Calculated properties

Crystal, Symmetry, measured, Theory, Result
LiLuF4, I41/a, "density = 6.186 g/cm³ (scheelite, 300 K)", r²SCAN, theoretical density 6.24 g/cc; energy above the lowest-energy combination of other phases -23 meV atom⁻¹; cohesive energy per atom 5.58 eV atom⁻¹
Y4InS3, Pm-3m, -, r²SCAN, theoretical density 5.00 g/cc; energy above the lowest-energy combination of other phases 75 meV atom⁻¹; cohesive energy per atom 5.25 eV atom⁻¹; density of states at the Fermi level 0.26 per eV per atom
Nb3V5O20, P1, -, r2SCAN+U, theoretical density 3.20 g/cc; energy above the lowest-energy combination of other phases 14 meV atom⁻¹
CuZn2AlTe4, I-42m, -, r2SCAN+rVV10, theoretical density 5.51 g/cc; energy above the lowest-energy combination of other phases 0 meV atom⁻¹; cohesive energy per atom 3.12 eV atom⁻¹
RbBaP, P6_3/mmc, -, r2SCAN+rVV10, theoretical density 4.38 g/cc; energy above the lowest-energy combination of other phases 12 meV atom⁻¹; cohesive energy per atom 3.09 eV atom⁻¹
Ba3Ca2Ge2N6, C2/m, -, r²SCAN, theoretical density 5.12 g/cc; energy above the lowest-energy combination of other phases 30 meV atom⁻¹; cohesive energy per atom 4.40 eV atom⁻¹
V3C2H, R-3m, -, GGA-PBEsol, theoretical density 5.88 g/cc; density of states at the Fermi level 0.65 per eV per atom
Ge4S5, C2/m, -, r2SCAN+rVV10, theoretical density 4.24 g/cc; energy above the lowest-energy combination of other phases 126 meV atom⁻¹; cohesive energy per atom 3.72 eV atom⁻¹; density of states at the Fermi level 0.33 per eV per atom
Sn2Ta2O7, Fd-3m, "density = 8.33 g/cm³ (sukulaite, synthetic)", r²SCAN, theoretical density 7.87 g/cc; energy above the lowest-energy combination of other phases 137 meV atom⁻¹; cohesive energy per atom 6.21 eV atom⁻¹
Ga8Ge2As8H9Cl8F, P3m1, -, r2SCAN+rVV10, theoretical density 3.55 g/cc; energy above the lowest-energy combination of other phases 49 meV atom⁻¹; cohesive energy per atom 3.06 eV atom⁻¹
ScSiS3, P-31m, -, r2SCAN+rVV10, theoretical density 2.63 g/cc; energy above the lowest-energy combination of other phases 46 meV atom⁻¹; cohesive energy per atom 5.05 eV atom⁻¹
InPb3Bi, Cm, -, r2SCAN+rVV10, theoretical density 10.47 g/cc; energy above the lowest-energy combination of other phases 45 meV atom⁻¹; cohesive energy per atom 2.87 eV atom⁻¹; density of states at the Fermi level 0.47 per eV per atom
KNaScInO4, P21/m, -, r²SCAN, theoretical density 4.55 g/cc; cohesive energy per atom 4.90 eV atom⁻¹
BiAsO3, P2_1/c, -, r2SCAN+D4, theoretical density 7.29 g/cc; energy above the lowest-energy combination of other phases -46 meV atom⁻¹
W6O15N, Pm, -, GGA-PBEsol, theoretical density 7.68 g/cc; energy above the lowest-energy combination of other phases 36 meV atom⁻¹; density of states at the Fermi level 0.27 per eV per atom
WRe, P4_2/mmc, -, r²SCAN, theoretical density 19.89 g/cc; cohesive energy per atom 7.69 eV atom⁻¹; density of states at the Fermi level 0.844 per eV per atom